Crystal & System & Theory & Remark & Result \\
\hline
hexagonal La$_2$O$_3$(0001) hydroxylated to 10.0 OH groups/nm² & surface O atom (bonded to H and 2 La, and to Al of the adsorbate; donating an H bond to O; 0.1 Å above the adsorbate-free surface's top heavy atom) beside the adsorbed product of the step O-AlMe2* + H2O → O-AlMe(OH)* + CH4 (earlier: AlMe3 monomer binds at O-H and loses Me as CH4), coverage = 0.83/nm2 & r2SCAN ΔSCF on r2SCAN+rVV10 geometries & its lab check passed, but had no case like this; one of several forms of this termination; the surface is metastable, as it has a lower form; the substrate's O line converged slowly; the product may have lower forms; a little less sure, as it converged slowly & binding energy offset of the oxygen 1s photoemission peak from the substrate's own peak 3.20 eV; final-state component of the O 1s CLS (referenced to the substrate line) 1.57 eV \\
HfO2/SiO2 on Si0.75Ge0.25(001) strained to Si & O atom (bonded to 2 Si at 1.65 to 1.66 Å with an angle of 142°; 2.1 Å from the defect's centre; 0.1 Å into the Si0.75Ge0.25 from the Si0.75Ge0.25/SiO2 interface at the channel's upper face) at a Si dangling bond (backed by one Ge, one O and one Si) with added F (charge 0; 0.2 Å into the Si0.75Ge0.25 from the Si0.75Ge0.25/SiO2 interface at the channel's upper face) in a stack & HSE06 ΔSCF & atoms' shifts narrowly missed their lab check; one small model of the interface; the alloy is an ordered stand-in; includes this model's interface dipole & ΔBE of O 1s (reference: mean line inside the a-SiO$_2$ on top of the channel, defect absent) -0.84 eV \\
a-InGaZnO (In:Ga:Zn = 5:1:6) & O atom (of a hydroxyl; neighbours Zn at 2.04 Å (which has 4 O), Ga at 2.15 Å (5 O), In at 2.31 Å (5 O); H at 0.967 Å; 0.97 Å from the defect) at interstitial H (charge -1; as a hydroxyl; nearest metals Zn at 2.5 Å, Zn at 2.6 Å, Ga at 2.7 Å, In at 2.7 Å and In at 2.8 Å) & r2SCAN ΔSCF & a learned potential made the glass; it may ionize in a larger cell; metals trap two of the electrons, and in HSE06 such forms are almost never as stable as charge +1; includes a lasting rearrangement of the glass; without the cell's charged background, about 0.2 eV higher per unit of positive charge & XPS chemical shift ΔE$_b$ of the O 1s level relative to its mean in the defect-free film 1.55 eV \\
amorphous indium gallium oxide with an atomic In:Ga ratio of 2:1 & O atom (of a hydroxyl; neighbours Ga at 1.93 Å (which has 6 O), In at 2.08 Å (5 O); H at 1.011 Å; 1.01 Å from the defect) at an O vacancy holding two H (charge +2; as one H on metal and a hydroxyl; the missing O was bonded to 2 In and 2 Ga; nearest metals Ga at 1.8 Å, Ga at 1.9 Å, In at 2.7 Å, In at 3.2 Å and Ga at 3.5 Å) & r2SCAN ΔSCF & a learned potential made the glass; includes a lasting rearrangement of the glass; without the cell's charged background, about 0.2 eV higher per unit of positive charge & XPS chemical shift ΔE$_b$ of the O 1s level relative to its mean in the defect-free film 1.31 eV \\
clean (10$\bar{1}$0) surface of GaN & O atom (bonded to H and C, and to Ga of the surface) of intact adsorbed MeOH, coverage = 1.01/nm2 & PBEsol ΔSCF on r2SCAN+rVV10 geometries & not checked against measurements; at best metastable, as a reacted form is lower & O 1s XPS chemical shift referenced to gaseous methanol (O bonded to H and C) 0.27 eV \\
clean (10$\bar{1}$0) surface of AlN & O atom (in C12H10Co2O6; bonded to C, and to Al of the surface; O-C 1.28 Å, O-surface Al 1.88 Å; one of 3 alike) of reacted dicobalt hexacarbonyl tert-butylacetylene (rearranged), coverage = 0.59/nm2 & HSE06 ΔSCF on r2SCAN+rVV10 geometries & not checked against measurements; other products may be lower & core-level O 1s binding-energy shift (relative to O bonded to C in gaseous CCTBA) -2.50 eV \\
hydroxyl-terminated monoclinic HfO$_2$ ($\bar{1}$11) (terminal OH: 2.3 nm⁻², bridging OH: 2.3 nm⁻², H$_2$O: 2.3 nm⁻²) & O atom (bonded to H and C; donating an H bond to O) of intact adsorbed HCOOH, coverage = 0.76/nm2 & HSE06 ΔSCF on r2SCAN+rVV10 geometries & not checked against measurements; at best metastable, as a reacted form is lower & change in oxygen 1s binding energy from that of oxygen bonded to hydrogen and carbon in HCOOH vapor -2.54 eV \\
a-InGaZnO (In:Ga:Zn = 1:3:2) & O atom (of a hydroxyl; neighbours Zn at 2.06 Å (which has 4 O), Ga at 2.07 Å (6 O), In at 2.50 Å (4 O); H at 0.971 Å; 0.97 Å from the defect) at interstitial H (charge -1; as a hydroxyl; nearest metals Ga at 2.4 Å, Zn at 2.5 Å, In at 2.6 Å, Zn at 2.8 Å and Zn at 2.8 Å) & r2SCAN ΔSCF & a learned potential made the glass; metals trap two of the electrons, and in HSE06 such forms are almost never as stable as charge +1; without the cell's charged background, about 0.2 eV higher per unit of positive charge & XPS chemical shift ΔE$_b$ of the O 1s level relative to its mean in the defect-free film 1.34 eV \\
HfO$_2$/SiO$_2$ bilayer on (001)-oriented Si$_{0.5}$Ge$_{0.5}$ epitaxially strained to the Si lattice & O atom (bonded to 2 Si at 1.64 Å with an angle of 151°; 1.6 Å from the defect's centre; at the Si0.5Ge0.5/SiO2 interface at the channel's lower face) at a Si dangling bond (backed by one Ge, one O and one Si) (charge 0; spin moment 1 μB; 0.4 Å into the Si0.5Ge0.5 from the Si0.5Ge0.5/SiO2 interface at the channel's lower face) in a stack & HSE06 ΔSCF & atoms' shifts narrowly missed their lab check; one small model of the interface; the alloy is an ordered stand-in; the mean of any spin-split line & O 1s BE shift vs. the same atom without the defect -0.12 eV \\
amorphous-phase Ga$_2$O$_3$ & O atom (neighbours Ga at 1.87 Å (which has 4 O), Ga at 1.87 Å (4 O), Ga at 2.10 Å (4 O); 2.22 Å from the defect) at an O vacancy holding one H (charge -1; as H on metal; the missing O was bonded to 3 Ga; nearest metals Ga at 2.0 Å, Ga at 2.0 Å, Ga at 2.6 Å, Ga at 2.7 Å and Ga at 3.0 Å) & r2SCAN ΔSCF & not checked against measurements; a learned potential made the glass; metals trap two of the electrons; without the cell's charged background, about 0.2 eV higher per unit of positive charge & XPS chemical shift ΔE$_b$ of the O 1s level relative to its mean in the defect-free film -0.71 eV \\
Al$_2$O$_3$/GaN(0001) interface & O atom (bonded to 1 H at 0.98 Å and 2 Al at 1.85 to 1.89 Å; bonded to the added H; 5.1 Å into the amorphous Al2O3 from the interface at the N face (000-1) of GaN) at interstitial H (charge +1; 5.3 Å into the amorphous Al2O3 from the interface at the N face (000-1) of GaN) in a stack & HSE06 ΔSCF & atoms' shifts narrowly missed their lab check; one small model of the interface; the glass has partly ordered; includes a wider rearrangement of the stack & O 1s BE shift vs. the same atom without the defect 2.42 eV \\
clean Al(111) surface & O atom (in O3Ru; bonded to Ru) of reacted RuO4 (split into O3Ru (on Al) and O (on Al)), coverage = 0.91/nm2 & r2SCAN ΔSCF on r2SCAN+rVV10 geometries & not checked against measurements; other products may be lower & O 1s binding energy shift relative to O bonded to Ru in gas-phase RuO$_4$ (work function of the adsorbate-free surface added) -5.83 eV; O 1s BE shift, initial-state part (adsorbate-free surface WF added, reference: O bonded to Ru in gas-phase RuO$_4$) -2.18 eV; O 1s BE shift due to final-state effects, referenced to O bound to Ru in RuO$_4$ vapor (WF of the adsorbate-free surface added to the BE) -3.65 eV \\
Si$_4$O$_5$N$_2$-covered Si(001) & O atom (bonded to 2 Si at 1.61 to 1.63 Å with an angle of 158°; 2.5 Å from the defect's centre; 0.6 Å into the amorphous Si4O5N2 from the interface) at a regular Si-Si bond with added F (charge +1; 0.9 Å into the Si from the interface) in a stack & r2SCAN ΔSCF on HSE06 geometries & atoms' shifts narrowly missed their lab check; one small model of the interface & O 1s BE shift vs. the same atom without the defect 0.71 eV \\
amorphous Ga-Zn oxide (Ga:Zn = 1:1) & O atom (of those within 4 Å) whose 1s level changes most at an O vacancy (charge +2) & LAK ΔSCF on r2SCAN geometries & not checked against measurements; a learned potential made the glass; without the cell's charged background, about 0.2 eV higher per unit of positive charge; most sites include a lasting rearrangement of the glass & average O 1s binding energy of the 5 sites bonded to 3 Ga and 1 Zn minus the average for O in the defect-free film 1.01 eV; average O 1s binding energy of the 7 sites bonded to 1 Ga and 2 Zn minus the average for O in the defect-free film -0.17 eV \\
m-HfO$_2$(001)/a-SiO$_2$ heterostructure & O atom (bonded to 4 Hf at 2.13 to 2.37 Å; 2.1 Å from the defect's centre; 5.2 Å into the monoclinic HfO2 from the interface) at an O vacancy (charge +2; 5.9 Å into the monoclinic HfO2 from the interface) in a stack & r2SCAN ΔSCF on HSE06 geometries & atoms' shifts narrowly missed their lab check; one small model of the interface & O 1s BE shift vs. the same atom without the defect 0.82 eV \\
amorphous gallium zinc oxide with an atomic Ga:Zn ratio of 2:1 & O atom (of a hydroxyl; neighbours Ga at 1.88 Å (which has 5 O), Zn at 1.90 Å (4 O); H at 0.989 Å; 0.99 Å from the defect) at interstitial H (charge +1; as a hydroxyl; nearest metals Ga at 2.4 Å, Zn at 2.5 Å, Zn at 2.6 Å, Ga at 2.7 Å and Ga at 3.0 Å) & HSE06 ΔSCF on r2SCAN geometries & a learned potential made the glass; includes a lasting rearrangement of the glass; without the cell's charged background, about 0.2 eV higher per unit of positive charge & XPS chemical shift ΔE$_b$ of the O 1s level relative to its mean in the defect-free film 0.38 eV \\
amorphous Al$_2$O$_3$/amorphous In$_3$GaZn$_2$O$_8$ heterostructure & O atom (bonded to 1 H at 0.97 Å, 1 Al at 1.96 Å and 2 In at 2.19 to 2.46 Å; bonded to the added H; 0.5 Å into the amorphous Al2O3 from the interface) at interstitial H (charge +1; 1.2 Å into the amorphous Al2O3 from the interface) in a stack & HSE06 ΔSCF & atoms' shifts narrowly missed their lab check; one small model of the interface; includes a wider rearrangement of the stack & O 1s binding energy shift relative to the average inside the defect-free amorphous Al$_2$O$_3$ 1.19 eV \\
amorphous HfO$_2$/amorphous In$_3$GaZn$_2$O$_8$ heterostructure & O atom (bonded to 1 H at 0.98 Å and 2 Hf at 2.22 to 2.32 Å; bonded to the added H; 5.7 Å into the amorphous HfO2 from the interface) at interstitial H (charge +1; 5.6 Å into the amorphous HfO2 from the interface) in a stack & HSE06 ΔSCF & atoms' shifts narrowly missed their lab check; one small model of the interface & O 1s BE shift vs. the same atom without the defect 2.17 eV \\
a-Al$_2$O$_3$ on ($\bar{2}$01)-oriented β-Ga$_2$O$_3$ & O atom (bonded to 1 Al at 1.78 Å and 2 Ga at 1.85 to 2.02 Å; 1.9 Å from the defect's centre; 0.7 Å into the amorphous Al2O3 from the interface) at an O vacancy (charge +2; 0.8 Å into the β-Ga2O3 from the interface) in a stack & r2SCAN ΔSCF on HSE06 geometries & atoms' shifts narrowly missed their lab check; one small model of the interface; the glass has partly ordered; includes a wider rearrangement of the stack & O 1s BE shift vs. the same atom without the defect 0.58 eV \\
amorphous indium gallium oxide with an atomic In:Ga ratio of 1:2 & O atom (neighbours Ga at 2.02 Å (which has 4 O), In at 2.10 Å (5 O), Ga at 2.20 Å (5 O), In at 2.23 Å (5 O); 2.4 Å from the defect) at an O vacancy (charge 0; the missing O was bonded to 3 In and 1 Ga; nearest metals Ga at 1.8 Å, In at 2.0 Å, In at 2.0 Å, In at 2.8 Å and In at 3.6 Å) & LAK ΔSCF on r2SCAN geometries & not checked against measurements; a learned potential made the glass & XPS chemical shift ΔE$_b$ of the O 1s level relative to its mean in the defect-free film 0.18 eV \\
Al$_2$O$_3$ on In$_{0.5}$Ga$_{0.5}$As(001) (cation-term.) & O atom (bonded to 3 Al at 1.70 to 1.93 Å; 5.0 Å from the defect's centre; 5.2 Å into the amorphous Al2O3 from the interface) at an O vacancy (charge 0; 0.8 Å into the amorphous Al2O3 from the interface) in a stack & PBEsol ΔSCF on HSE06 geometries & atoms' shifts narrowly missed their lab check; one small model of the interface; the alloy is an ordered stand-in; atoms move off their sites & O 1s BE shift vs. the same atom without the defect -0.07 eV; initial-state term of ΔE$_B$(O 1s) relative to the same atom in the defect-free model -0.04 eV; contribution of final-state screening to the oxygen 1s XPS shift compared with the same atom without the defect -0.03 eV \\
SiO$_2$ on a 4H-SiC(11$\bar{2}$0) substrate & O atom (bonded to 2 Si at 1.62 to 1.65 Å with an angle of 118°; 4.5 Å from the defect's centre; 0.5 Å into the amorphous SiO2 from the interface) at an O vacancy (charge 0; 1.7 Å into the amorphous SiO2 from the interface) in a stack & PBEsol ΔSCF on HSE06 geometries & atoms' shifts narrowly missed their lab check; one small model of the interface & O 1s BE shift vs. the same atom without the defect 0.00 eV; initial-state term of ΔE$_B$(O 1s) relative to the same atom in the defect-free model 0.00 eV; contribution of final-state screening to the oxygen 1s XPS shift compared with the same atom without the defect 0.00 eV \\
W(110)/monoclinic HfO$_2$(010)/W(110) with an excess of 5.6 O atoms nm⁻² & O atom (bonded to 1 W at 2.10 Å and 2 Hf at 2.13 to 2.17 Å; 2.5 Å from the defect's centre; 2.2 Å into the monoclinic HfO2(010) from the electrode's outer plane) at an O vacancy (3.9 Å into the monoclinic HfO2(010) from the electrode's outer plane) in a stack & r2SCAN ΔSCF & atoms' shifts narrowly missed their lab check; one small model of the interface; includes a wider rearrangement of the stack; the shift's zero is unsure by a few tenths of an eV & O 1s binding energy shift referenced to the average in defect-free monoclinic HfO$_2$(010) at 3–5.5 Å from the metal -1.00 eV \\
monoclinic HfO$_2$(010) sandwiched between TiN(001) electrodes & O atom (bonded to 2 Hf at 2.01 to 2.04 Å and 1 Ti at 2.14 Å; 3.0 Å from the defect's centre; 2.1 Å into the monoclinic HfO2(010) from the electrode's outer plane) at Al on Hf's site (3.3 Å into the monoclinic HfO2(010) from the electrode's outer plane) in a stack & LAK ΔSCF on r2SCAN geometries & atoms' shifts narrowly missed their lab check; one small model of the interface; the stack has a lower, rebuilt form & O 1s BE shift vs. the same atom without the defect -0.74 eV \\
bare monoclinic ZrO2(-111) & O atom (in C12H10Co2O6; bonded to C; one of 4 alike) of reacted dicobalt hexacarbonyl tert-butylacetylene (rearranged), coverage 0.75 per nm² & r2SCAN ΔSCF on r2SCAN+rVV10 geometries & not checked against measurements; other products may be lower; less sure, as electrons probably drifted into a level that the hole pulls down & core-level O 1s binding-energy shift (relative to O bonded to C in gaseous CCTBA) -0.54 eV; final-state (screening) part of the O 1s shift (relative to O bonded to C in gaseous CCTBA) -1.16 eV \\
amorphous gallium zinc oxide with an atomic Ga:Zn ratio of 1:2 & O atom (neighbours Zn at 1.81 Å (which has 3 O), Ga at 1.86 Å (4 O), Zn at 1.99 Å (4 O); 2.44 Å from the defect) at an O vacancy (charge +2; the missing O was bonded to 1 Ga and 3 Zn; nearest metals Ga at 2.1 Å, Zn at 2.4 Å, Zn at 2.4 Å, Zn at 2.6 Å and Zn at 3.3 Å) & LAK ΔSCF on r2SCAN geometries & not checked against measurements; a learned potential made the glass; includes a lasting rearrangement of the glass; without the cell's charged background, about 0.2 eV higher per unit of positive charge & XPS chemical shift ΔE$_b$ of the O 1s level relative to its mean in the defect-free film -0.41 eV \\
amorphous HfO2 on amorphous Al2O3 & O atom (bonded to 3 Hf at 2.03 to 2.18 Å; 3.8 Å from the defect's centre; 3.9 Å into the amorphous HfO2 from the interface) at an O vacancy (charge -2; 0.5 Å into the amorphous HfO2 from the interface) in a stack & r2SCAN ΔSCF on HSE06 geometries & atoms' shifts narrowly missed their lab check; one small model of the interface; includes a wider rearrangement of the stack & O 1s BE shift vs. the same atom without the defect -0.83 eV \\
Al$_2$O$_3$ (amorphous) on In$_2$O$_3$(001) (bixbyite) & O atom (bonded to 1 Mg at 2.10 Å and 3 In at 2.10 to 2.23 Å; bonded to the added Mg; 2.4 Å into the bixbyite In2O3 from the interface) at Mg on In's site with added H (charge 0; 3.8 Å into the bixbyite In2O3 from the interface) in a stack & PBEsol ΔSCF on HSE06 geometries & atoms' shifts narrowly missed their lab check; one small model of the interface & O 1s BE shift vs. the same atom without the defect -0.27 eV; initial-state term of ΔE$_B$(O 1s) relative to the same atom in the defect-free model -0.41 eV; contribution of final-state screening to the oxygen 1s XPS shift compared with the same atom without the defect 0.14 eV \\
a-InGaZnO (In:Ga:Zn = 1:1:4) & O atom (of a hydroxyl; neighbours Zn at 2.05 Å (which has 4 O), Zn at 2.08 Å (4 O), In at 2.48 Å (5 O); H at 0.968 Å; 0.97 Å from the defect) at an O vacancy holding two H (charge +2; as one H on metal and a hydroxyl; the missing O was bonded to 1 In, 1 Ga and 2 Zn; nearest metals Ga at 1.9 Å, Zn at 2.0 Å, In at 2.6 Å, Ga at 3.3 Å and Zn at 3.5 Å) & HSE06 ΔSCF on r2SCAN geometries & a learned potential made the glass; the structure isn't a minimum in HSE06; without the cell's charged background, about 0.2 eV higher per unit of positive charge & XPS chemical shift ΔE$_b$ of the O 1s level relative to its mean in the defect-free film 1.99 eV \\
a-InGaZnO (In:Ga:Zn = 2:1:1) & O atom (neighbours Ga at 1.80 Å (which has 4 O), Ga at 1.89 Å (5 O), In at 2.13 Å (6 O); 3.46 Å from the defect) at an O vacancy holding one H (charge +1; as H on metal; the missing O was bonded to 1 In, 2 Ga and 1 Zn; nearest metals Ga at 1.8 Å, Zn at 1.8 Å, In at 2.2 Å, Ga at 2.9 Å and In at 3.7 Å) & LAK ΔSCF on r2SCAN geometries & not checked against measurements; a learned potential made the glass; without the cell's charged background, about 0.2 eV higher per unit of positive charge & XPS chemical shift ΔE$_b$ of the O 1s level relative to its mean in the defect-free film -0.29 eV \\
amorphous In-Zn oxide (In:Zn = 1:3) & O atom (neighbours Zn at 1.90 Å (which has 4 O), Zn at 2.01 Å (4 O), Zn at 2.02 Å (4 O), In at 2.08 Å (5 O); 2.39 Å from the defect) at an O vacancy (charge +2; the missing O was bonded to 2 In and 2 Zn; nearest metals Zn at 2.1 Å, Zn at 2.5 Å, In at 2.5 Å, Zn at 2.9 Å and In at 2.9 Å) & LAK ΔSCF on r2SCAN geometries & not checked against measurements; a learned potential made the glass; includes a lasting rearrangement of the glass; without the cell's charged background, about 0.2 eV higher per unit of positive charge & XPS chemical shift ΔE$_b$ of the O 1s level relative to its mean in the defect-free film 0.47 eV \\
4H-SiC & hydrogen in an interstitial position paired with an oxygen dopant on a carbon site, 4H polytype, charge -1, on the C site with 4 Si at 1.89 Å, atom: O with 2 Si at 1.63 to 1.70 Å, part of the defect & PBEsol ΔSCF on r2SCAN geometries & such values missed their lab check & O 1s core-level binding energy shift relative to substitutional O on the C site in charge state +2 -3.33 eV \\